Computed values

Crystal; Symmetry; System; Theory; Remark; Result
amorphous multicomponent oxide with In, Ga and Zn cations in a mole ratio of 3:2:1; -; "Ga atom (bonded to 4 O; 3.86 Å from the defect) at an O vacancy (charge +2; the missing O was bonded to 2 In and 1 Ga; nearest metals In at 2.0 Å, In at 2.4 Å, Ga at 2.6 Å, Ga at 3.0 Å and Ga at 3.4 Å)"; HSE06 on r²SCAN geometries; "such values missed their lab check; a learned potential made the glass; the sign means little, as η is near 1"; C_Q(⁷¹Ga) -30.3 MHz
gaseous SnF3(NH2)⁻; -; doublet, anion of: amidotrifluorotin; ωB97X-D3(BJ); -; largest ∠F–Sn–N 105 °
clean (111) surface of copper; -; "reaction Ru(EtCp)2 → C14H17Ru* + H* (by C-H scission; Ru(EtCp)2 = bis(ethylcyclopentadienyl)ruthenium) at a full inhibitor layer of trichloro(propyl)silane (bound by Si(nPr)Cl3 → SiC3H7Cl2* + Cl*; 2.0 per nm²), surface cell area 1.48 nm²"; rev-vdW-DF2//r²SCAN+rVV10; "not checked against measurements; an unconfirmed saddle; the inhibitors move aside, over an unknown barrier"; "E_TS relative to the separated reactants 0.72 eV; activation barrier from the adsorbed state 1.52 eV; shift of the transition-state energy by the inhibitor, inhibited less uninhibited surface, each at its best site 0.38 eV"
formation of CH3COOH and SiH2(OH)(OSiH2F) from CH3C(O)OOH and SiH2(OH)(SiH2F) in aqueous solution; -; solutes in molecular (undissociated) form, 1 M in pure water, implicit solvation only; LC-ωPBE-D3(BJ)/SMD//B3LYP-D4; checked against only a few measurements; Gibbs free energy of reaction at 25 °C -562.4 kJ mol⁻¹
gas-phase reaction MoOCl4 + B(OH)(OSiH3)2 → MoO(OB(OSiH3)2)Cl3 + HCl; -; "second reactant: a molecular model of boron's hydroxyl; surface modeled: silica"; ωB97M-V//ωB97X-D3(BJ); not checked against measurements; "enthalpy change of the reaction at 298 K -14.1 kJ mol⁻¹; reaction free energy ΔG at 100 °C and 1 bar -2.3 kJ mol⁻¹; reaction free energy ΔG at 200 °C and 1 bar 1.9 kJ mol⁻¹; reaction free energy ΔG at 300 °C and 1 bar 6.2 kJ mol⁻¹; reaction free energy ΔG at 400 °C and 1 bar 10.6 kJ mol⁻¹"
TiAl3; I4/mmm; interstitial N, most stable site, N next to 4 Al and 2 Ti, N taken from N2 gas; r²SCAN; not checked against measurements; "energy of solution ΔE_sol (ZPE not included) -0.90 eV; solution energy E_sol including zero-point energy -0.88 eV"
InF3(01-12); -; ligand transfer F* + SiCl2(CH3)2 → Cl* + SiFCl(CH3)2, which hands Cl to a top In atom (originally bonded to 6 F), 1.17 nm² cell; transition-state theory on HSE06-D3(BJ)//r²SCAN+rVV10; r2SCAN+rVV10 missed its lab check on barriers; "base-10 logarithm of the forward rate constant in s⁻¹ at 150 °C, with the adsorbed state as the initial state 10.0; base-10 logarithm of the forward rate constant in s⁻¹ at 250 °C, with the adsorbed state as the initial state 10.5; base-10 logarithm of the forward rate constant in s⁻¹ at 350 °C, with the adsorbed state as the initial state 10.8"
PF(a) → F(a) + P(a) dissociation step on the Rh(211) facet; -; -; RPBE//rev-vdW-DF2; not checked against measurements; reaction energy for separately adsorbed reactants and products 0.01 eV
monoclinic HfO2 (P21/c); -; polar-phase (001) in-plane lattice, ε_∥ = -1%, this phase in its lowest-energy epitaxial orientation; PBEsol; not checked against measurements; "one third of the trace of the static dielectric tensor at fixed strain 17.7; clamped static out-of-plane κ for the long axis along the film normal and the 2-fold axis in the film plane 15.0; mean high-frequency relative permittivity 4.98; lowest principal clamped static permittivity ε^S 14.6; ε_2^S (static, ε_1^S ≤ ε_2^S ≤ ε_3^S, principal values) 18.8; largest principal static dielectric constant at fixed strain 19.8"
a single Rh adatom on bare β-Si3N4(0001); -; -; HSE06+D3(BJ)//r²SCAN+rVV10; "the same calculation in r2SCAN+rVV10 missed its lab check on metal adatoms; the surface is metastable, as it has a lower form"; energy of adsorption from the free atom (negative for stable adsorption) -4.616 eV
gas-phase dissociation EtSH⁻ (in loosely held pieces) → CH3CH2S + H⁻; -; parent molecule: ethanethiol; ωB97M-V//ωB97X-D3(BJ); "not checked against measurements; the ion is at best metastable"; 0 K dissociation energy 2.23 eV
gas-phase dissociative electron attachment e⁻ + AlH2(OtBu) → AlH(OtBu)⁻ + H; -; -; CCSD(T)//ωB97X-D3(BJ); not checked against measurements; thermodynamic energy threshold E_thr at 0 K 2.39 eV